hexagonal Ti3AsSe3 (P63/m, hexagonal), (11-20) facet, 9.8 Å thick film
functional: HSE06
work function Φ: 4.38 eV